| compound | space group | theory | formation energy from the elements [eV/atom] |
|---|---|---|---|
| LaTi4Pd2 | #129 | r2SCAN meta-GGA | -0.33 |
| Y3S5 | #14 | r²SCAN+rVV10 | -2.23 |
| Mg4BAsSe4 | #29 | r²SCAN+rVV10 | -1.12 |
| Y2Cu5Bi | #11 | r2SCAN meta-GGA | -0.35 |